Compound & Space group & Functional & Formation energy [eV per atom] \\
\hline
Ta6AuCu & Pm-3 & SevenNet-l3i5 (machine-learned potential) & 0.06 \\